Within rev-vdW-DF2, the reaction Cu(P(CH3)3)(acac)* → Cu(acac)* + P(CH3)3* on Al-terminated θ-CuAl2(001) precovered with 5.5 CH3 per nm² (1.83 nm² cell, acac: acetylacetonate) (remark: the saddle has no imaginary mode on a rigid slab; the surface itself rearranges; the layer rearranges into a higher form than its reference, and a lower one may exist; further bonds break past the saddle) is found to have a Cu–P distance in the transition state, breaking bond of 3.51 angstrom, a Q_ads^TS (Bader, net) of -3.45 e and a zero-point vibrational energy correction to the forward reaction barrier of 0.02 eV.